First-principles data

r²SCAN+rVV10//rev-vdW-DF2 run on the reaction Rh(C2H4)2(acac)* → Rh(C2H4)(acac)* + C2H4* on Rh(111) precovered with 15.9 Zn per nm², 1.57 nm² cell, acac: acetylacetonate (remark: the same calculation in rev-vdW-DF2 missed its lab check on clean surfaces' barriers; the slab's lower magnetic state isn't used; it binds differently on the clean surface; the clean surface's value is doubtful) finished: difference in gas-referenced transition-state energy between the covered and clean surfaces (covered − clean) = 2.25 eV
r²SCAN+rVV10//rev-vdW-DF2 run on surface reaction SiH₃Cl* → SiH₃* + Cl* on silicon-terminated tetragonal WSi₂(112) precovered with 9.6 CO/nm², lateral cell area: 1.24 nm² (remark: the same calculation in rev-vdW-DF2 missed its lab check on clean surfaces' barriers; the layer has a lower arrangement that the search missed; the surface itself rearranges; counts from the reactant's rearranged layer; the top may be too high, as its layer is in a higher form than the reactant's; the search may have missed a lower arrangement of the layer; may include a further rebuilding of the surface; the layer is metastable; it binds differently on the clean surface) finished: difference in gas-referenced transition-state energy between the covered and clean surfaces (covered − clean) = 0.94 eV
optB88-vdW//rev-vdW-DF2 run on reaction HCOOH* → HCO* + OH* on Ru(0001) precovered with 1.3 dmpd per nm², 1.59 nm² cell, dmpd: 2,4-dimethylpentadienyl (remark: the same calculation in rev-vdW-DF2 missed its lab check on clean surfaces' barriers; the clean surface's cell may differ in width) finished: difference in gas-referenced transition-state energy between the covered and clean surfaces (covered − clean) = -0.04 eV
optB88-vdW//rev-vdW-DF2 run on *CH₃CH(CH₃)OH → *CH₃CH(CH₂)OH + *H on CO*-precovered Mo(110), 10.7 CO* nm⁻², lateral cell area: 1.12 nm² (remark: the same calculation in rev-vdW-DF2 missed its lab check on clean surfaces' barriers; it binds differently on the clean surface) finished: difference in gas-referenced transition-state energy between the covered and clean surfaces (covered − clean) = 1.16 eV
optB88-vdW//rev-vdW-DF2 run on SiH₃Cl* → SiH₂Cl* + H* on Si-terminated RhSi(011) (MnP type, b < a < c) with 15.2 F nm⁻² preadsorbed, lateral cell area: 1.58 nm² (remark: the same calculation in rev-vdW-DF2 missed its lab check on clean surfaces' barriers; the layer has a lower arrangement that the search missed; the surface itself rearranges; counts from the reactant's rearranged layer; the top may be too high, as its layer is in a higher form than the reactant's; may include a further rebuilding of the surface; the layer is metastable; a lower path, on which other bonds change too, may exist; only an estimate, as no saddle converged; a reactant or product has no intact minimum; it binds differently on the clean surface) finished: difference in gas-referenced transition-state energy between the covered and clean surfaces (covered − clean) = 2.16 eV
rev-vdW-DF2 run on the reaction SiH2I2* → SiH2I* + I* on Si-terminated C54-TiSi2(111) precovered with 3.7 N(CH3)2 per nm², 1.36 nm² cell (remark: this method missed its lab check on clean surfaces' barriers; the layer rearranges into a higher form than its reference, and a lower one may exist; the clean surface was searched harder than the layer; it binds differently on the clean surface) finished: difference in gas-referenced transition-state energy between the covered and clean surfaces (covered − clean) = 0.36 eV
optB88-vdW//rev-vdW-DF2 run on the reaction IrCp(CO)2* + O* → IrCp(CO)* + CO2* on Ir(111) precovered with 7.4 O per nm², 1.61 nm² cell (remark: the same calculation in rev-vdW-DF2 missed its lab check on clean surfaces' barriers; the barrier may be far too high, as the path may not begin at the reactant's lowest pose; it binds differently on the clean surface; the clean surface's cell may differ in width; the clean surface's value is doubtful) finished: difference in gas-referenced transition-state energy between the covered and clean surfaces (covered − clean) = 2.19 eV
rev-vdW-DF2 run on dissociation of adsorbed MoCl₅ into adsorbed MoCl₄ and Cl on I-covered, Si-terminated tetragonal MoSi₂(112) (5.6 I nm⁻²), lateral cell area: 1.24 nm² (remark: this method missed its lab check on clean surfaces' barriers; the surface itself rearranges; the layer rearranges into a higher form than its reference, and a lower one may exist; the search may have missed a lower arrangement of the layer; it binds differently on the clean surface) finished: difference in gas-referenced transition-state energy between the covered and clean surfaces (covered − clean) = 2.62 eV